DFT results

- Sr3TeSe2 (P-3m1): r2SCAN+rVV10 and r2SCAN average energy of the polar longitudinal-optic modes 24 meV
- YInSe2 (R3m): r2SCAN+rVV10 and r2SCAN average energy of the polar longitudinal-optic modes 19 meV
- spinel ZnSc2O4: DFT-r2SCAN average energy of the polar longitudinal-optic modes 79 meV
- cryolite-type sodium hexafluoroscandate: DFT-r2SCAN average energy of the polar longitudinal-optic modes 32 meV
- GaAl3N4 (P-43m): DFT-r2SCAN average energy of the polar longitudinal-optic modes 106 meV
- AuScTe2 (P-421m): r2SCAN+rVV10 and r2SCAN average energy of the polar longitudinal-optic modes 22 meV
- La3CuGeSe7 (P63): r2SCAN+rVV10 and r2SCAN average energy of the polar longitudinal-optic modes 22 meV
- Ba4BiSbO (I4mm): r2SCAN+rVV10 and r2SCAN average energy of the polar longitudinal-optic modes 20 meV
- sinoite (disilicon dinitride oxide): DFT-r2SCAN average energy of the polar longitudinal-optic modes 117 meV
- BaZrO3 (Imma): DFT-r2SCAN average energy of the polar longitudinal-optic modes 69 meV
- Hf3Pd4Sb4 (I-42m): DFT-r2SCAN average energy of the polar longitudinal-optic modes 23 meV
- Ta2Ni3Se8 (Pbam): DFT-r2SCAN average energy of the polar longitudinal-optic modes 17 meV
- CaBi2PdO6 (R3): DFT-r2SCAN average energy of the polar longitudinal-optic modes 40 meV
- GePN3 (P21): DFT-r2SCAN average energy of the polar longitudinal-optic modes 93 meV
- Sr3In2P4 (Pnnm): r2SCAN+rVV10 and r2SCAN average energy of the polar longitudinal-optic modes 31 meV
- SnSO4 (P-1): r2SCAN+rVV10 and r2SCAN average energy of the polar longitudinal-optic modes 43 meV